Computed values

compound & symmetry & system & theory & remark & result \\
\hline
strontium orthogermanate & I4/mmm & +2% isotropic strain within the (001) plane & PBEsol+D3(BJ)-ATM & - & energy relative to the unstrained structure 7.401 meV/atom; ⟨σ$_∥$⟩ (tension positive) 4.501 GPa \\
ordered Sr$_{0.5}$Ca$_{0.5}$S$_3$ & P-4 & - & DFT-r2SCAN & - & directional harmonic mean hole mass ⟨1/m$_h$*⟩⁻¹ 1.359 m0; highest phonon frequency at q = 0 for the cell used in the calculation 466.3 cm^-1; mixing energy relative to SrS$_3$ and CaS$_3$ in the P-421m structure 1.670 meV/atom \\
AsCl$_2$Br & P1 & pressurized to 6 GPa & rVV10 & without LO-TO splitting & highest Γ-point phonon frequency 319 cm^-1 \\
B$_2$Al$_5$As$_4$Sb$_3$ & R3m & - & DFT (LDA) & - & formation energy from the elements 0.0 eV/atom \\